Computed values

Crystal	Symmetry	Case	Theory	Remark	Result
α-GaN	-	strontium atom occupying a gallium lattice site (Sr_Ga), spin magnetic moments of 1 and 0 μB in charge states 0 and -1, respectively	HISS	-	mass-weighted displacement ΔQ between charge states 0 and -1 2.35 amu^½ Å; largest atom displacement on changing charge state, 0/-1 0.13 Å
hydroxylated wurtzite ZnO(0001), with 5.6 bridging OH per nm²	-	surface Zn atom (bonded to 3 O, and to O of the adsorbate; 1.4 Å below the adsorbate-free surface's top heavy atom) beside the adsorbed product of the step O-InMe2* + H2O → O-InMe(OH)* + CH4 (earlier: InMe3 binds at O-H and loses Me as CH4), coverage 0.92 per nm²	PBEsol ΔSCF on r2SCAN+rVV10 geometries	its lab check passed, but had no case like this; the slab has an unscreened polarization field; the slab's own field lowers the top's lines by roughly 0.2 eV against the substrate's; the product may have lower forms	Zn 2p3/2 binding energy shift relative to the substrate peak -0.11 eV
a-InGaZnO4 model prepared by cooling at 270 K/ps	-	Zn atom (bonded to 4 O; 3.92 Å from the defect) at an O vacancy holding one H (charge +1; as H on metal; the missing O was bonded to 1 In, 1 Ga and 2 Zn; nearest metals Ga at 1.9 Å, Zn at 2.4 Å, Zn at 2.5 Å, In at 2.8 Å and Ga at 3.3 Å)	DFT (r2SCAN)	such values missed their lab check; a learned potential made the glass	⁶⁷Zn C_Q -25.1 MHz; asymmetry parameter η of the electric field gradient tensor 0.58
bare (110) face of RuAl	-	surface Al atom (bonded to 6 Ru and 4 Al, and to Cl of the adsorbate; level with the adsorbate-free surface's top heavy atom) beside reacted AlMeCl2 (split into CH3AlCl (on Ru) and Cl (on Al and Ru)), coverage 1.00 × 10¹⁴ cm⁻²	PBEsol ΔSCF on r2SCAN+rVV10 geometries	its lab check passed, but had no case like this; other products may be lower	Al 2p3/2 binding energy shift relative to the substrate peak 0.79 eV
the gas-phase dissociative ionization e⁻ + SbHCl2 → SbHCl + Cl⁺ + 2 e⁻	-	-	PBE0-D3(BJ)//ωB97X-D3(BJ)	not checked against measurements	thermochemical threshold at 0 K 16.26 eV
CO/CoAl(110), Al/Co-terminated surface	-	0.91 nm² of surface per periodic cell	rev-vdW-DF2	-	work function of the adsorbate-covered surface at 1.1 per nm² 5.23 eV; average net Bader charge on each adsorbate at 1.1 nm^-2 -0.33 e; work function of the adsorbate-covered surface at 6.6 per nm² 5.87 eV; average net Bader charge on each adsorbate at 6.6 nm^-2 -0.31 e; work function of the adsorbate-covered surface at 8.8 per nm² 5.98 eV; average net Bader charge on each adsorbate at 8.8 nm^-2 -0.30 e
TiO2/SiO2 superlattice (anatase structure, (100) orientation)	-	1 and 1 cation planes in turn, stress-free, space group P21/m, the ideal anatase cell's axes, single domain at 0 K and fixed strain	DFT-PBEsol	the same calculation in r2SCAN+rVV10 missed its lab check	lowest eigenvalue of ε(0) 10.5; intermediate principal static dielectric constant 15.8; maximum principal static relative permittivity 17.2
bare NiSi(010), in the setting Pnma, whose b is the shortest axis	-	C atom (in C2H5Ga; bonded to 2 H, C and Ga) of reacted GaEt3 (split into C2H5Ga (on Ni) and 2 × C2H5 (on Si)), coverage 0.89 per nm²	PBEsol ΔSCF on r2SCAN+rVV10 geometries	not checked against measurements; the thin slab distorts; the surface is metastable, as it has a lower form; other products may be lower	core-level C 1s binding-energy shift (relative to C bonded to 2 H, C and Ga in gaseous GaEt3, after adding the adsorbate-free surface's work function) -0.73 eV
InMe3 adsorbed on α-cristobalite SiO2(101) with 4.9 F per nm²	-	coverage 0.61 × 10¹⁴ cm⁻², molecular state	RPBE-D3//r2SCAN+rVV10	not checked against measurements	Ead (negative values indicate attraction to the surface) -0.37 eV
Ir	Fm-3m	step-edge kink (close-packed B step with triangular microfacets) on the (111) facet, averaged over iridium atoms having 9 neighbors within a 3.25 Å radius, from high-index (13 15 7) without reconstruction, 9.5 Å between kinks, terraces of width 7.8 Å	DFT-PBEsol	-	atomic shift from the bulk-truncated position perpendicular to the vicinal plane (positive toward the vacuum) -0.06 Å; average bond length change relative to bulk -1.2 %; occupied d-band center relative to the Fermi level -3.28 eV
Si(100)-2×1 with the dangling bond of every dimer atom saturated by one H	-	etch step (*Si)2(*SiH)SiF + HF(g) → (*Si)2SiF2 + *SiH2 (HF breaking the Si-Si dimer bond; doped with P; P in place of a subsurface Si, two bonds from the site), computational cell spanning 1.18 nm² in the surface plane	HSE06-D3(BJ)//r2SCAN+rVV10	a state is metallic, and so sensitive to the k-mesh; for very heavy doping, and the dopant's effect is uncertain by about 0.1 eV; its electronic state is in doubt; its k-points omit Γ, so the gap may be too wide	calculated gap between the highest occupied and lowest unoccupied levels of the thin slab with adsorbed products, including surface states 0.04 eV
Ge(111):H (1 H per top Ge)	-	etch step (*Ge)3GeF + F2(g) → (*Ge)2GeF2 + *GeF (F2 breaking the Ge-Ge back bond), computational cell spanning 1.25 nm² in the surface plane	r2SCAN+rVV10	-	length of the new Ge-F bond in the product (shorter of two) 1.76 Å; length of the new Ge-F bond in the product (longer of two) 1.84 Å
transition state of the gas-phase ligand metathesis of ZrCl4 with SiH2Cl2 yielding ZrHCl3 and SiHCl3	-	singlet reaction channel	ωB97X-D3(BJ)	-	forming Si–Cl bond length 2.30 Å; Mayer bond order of the forming Si-Cl bond 0.72
Cu2O(100) representing native copper oxide (bridging OH density 5.6 nm⁻²) versus a-SiO2 (OH density 4.1 nm⁻²)	-	initial uptake of trimethylaluminium with no inhibitor, precursor partial pressure 10 Pa	transition-state theory on rev-vdW-DF2//r2SCAN+rVV10 (no better than guessing on published processes)	this method missed its lab check on sticking probabilities; first steps on ideal surfaces, not a film's selectivity; one patch of a glass that a learned potential made; the slab has a lower form; this approach missed its lab check on selectivity	log10(rate on oxidised Cu / rate on SiO2) at 150 °C 0.0; log10(rate on oxidised Cu / rate on SiO2) at 250 °C 0.0; log10(rate on oxidised Cu / rate on SiO2) at 350 °C -0.1
organosilicate glass (SiCOH) with CH3/Si = 2/3 (Si27C18O45H54 model)	-	reaction Si-O + H2O → Si-OH + H-O of one molecule with one Si-O bond, for cleavage of one 1.61 Å bond selected for a low transition-state energy, where the attacked Si has 4 O neighbors and the departing O has 2 Si neighbors, with an Si–O–Si angle of 133°	transition-state theory on r2SCAN+rVV10	not checked against measurements; the glass is a bond-switching model; no tunnelling or back reaction	log10 of the pre-exponential factor in s⁻¹ at 900 °C, including the zero-point contribution 12.1
2H-MoS2	P63/mmc	gold atom occupying a molybdenum lattice site (Au_Mo)	hybrid DFT (HSE06)	spin-orbit coupling matters here, and is left out; less sure for a partly filled d or f shell	charge-state transition level (0/−1) referenced to the VBM 0.71 eV; charge-state transition level (0/−1) under the CBM 0.74 eV